Calculated properties

PBEsol gives lanthanum hexaboride [Pm3̄m] a density of 4.80 g/cc and a density of states at the Fermi level of 0.12 per eV per atom. As measured, LaB6 (Pm-3m) has a density of 4.76 g/cm³ (cubic, 298 K).
r²SCAN predicts that Ni₅Np [P6/mmm] has a site magnetic moment (max.) of 3.26 Bohr magnetons, a magnetisation μ0M of 0.27 T, an absolute value of the spin polarization at EF of 59 % and an E(lowest non-FM order) − E(FM) of 66 meV per magnetic atom.
r²SCAN predicts that AlN: AlN with 1 Ge added, and 1 Al and 2 N removed, in charge state −1, structure fec0ef has an energy relative to the starting structure of -1.07 eV.
r2SCAN+rVV10 predicts that the LiPt(110) surface [Pm3̄m] has a surface energy σ of 1.6 J/m2.